Computed values

PBEsol predicts that a neutral Ti vacancy in Ti4MoAl3 [No. 123] (periodic cell with 32 atoms) has an electronic DOS in a window of about ±0.4 eV centered on the Fermi energy of 0.679 states/eV per atom.